Q: What does r2SCAN meta-GGA give for cubic BeSe (F4̄3m) (shear plane (111), shear direction [1̄1̄2], remaining stresses zero)?
A: The true shear stress (at 1.4% shear strain) is 0.68 GPa, the true shear stress (at 3.5% shear strain) is 1.74 GPa, the true shear stress (at 7% shear strain) is 3.63 GPa, the true shear stress (at 10.5% shear strain) is 5.61 GPa, the true shear stress (at 14% shear strain) is 7.65 GPa and the true shear stress (at 17.5% shear strain) is 9.66 GPa.

Q: What does r2SCAN meta-GGA give for cubic GaSb (F4̄3m) (shear plane (111), shear direction [11̄0], remaining stresses zero)?
A: The true shear stress (at 21% shear strain) is 4.52 GPa, the true shear stress (at 24.5% shear strain) is 4.71 GPa, the true shear stress (at 28% shear strain) is 4.77 GPa, the true shear stress (at 31.5% shear strain) is 4.69 GPa and the true shear stress (at 35% shear strain) is 4.49 GPa.